Computed values

| compound | system | method | remark | result |
|---|---|---|---|---|
| diamond cubic Si | substitutional Se atom paired with a substitutional Au atom, charge state +2, total spin 1/2, point group approx. Cs | r2SCAN on HSE06 geometries | - | spin population summed over all Au atoms 0.17 electrons; spin population summed over all Se atoms 0.01 electrons; spin population summed over all Si atoms 0.83 electrons |
| clean Ti(0001) | ordered monolayer of the carboxylic acid C7H6O2 (R-COOH → RCOO* + ½ H2, R = phenyl) | r2SCAN+rVV10 on rev-vdW-DF2 geometries | not checked against measurements; r2SCAN+rVV10's magnetism here may be an artefact; a small difference, which magnifies errors; at one density or more, a carboxylate has bent over, and binds through its carbon too; at one density or more, without spin, though the layer may be magnetic | reaction energy per additional molecule as coverage goes from 3.37 to 3.85 nm⁻² (negative if favourable) -4.7 eV; reaction energy per additional molecule as coverage goes from 3.85 to 4.49 nm⁻² (negative if favourable) -6.2 eV |